Simulation summary

NiNb2S4TeSe (P-1, triclinic); rMS-RPBEl (remark: doubtful: it includes the strain energy of another functional's geometry); formation energy referenced to the C2/m phases of NiNb2S4Se2 and NiNb2S4Te2: -2.107 meV per atom